r2SCAN-L gives gallium antimonide-I an atomic volume of 29.1 Å³/atom.